Computed values

DFT-PBEsol run on CaLa2Ir (space group R-3m) finished: softest optical mode frequency at q = 0 (negative if unstable) = 50.69 cm⁻¹